Calculated properties

r2SCAN run on OsRuRh₈ (space group P2/m) finished: transverse speed of sound in a polycrystal = 3.632 km/s, elastic Debye temperature = 501.5 K
MS1 run on TaVO₅ (space group P4/n), (100)-oriented surface, 6.8 Å slab (remark: doubtful: it includes the strain energy of another functional's geometry) finished: surface energy = 0.59 J/m²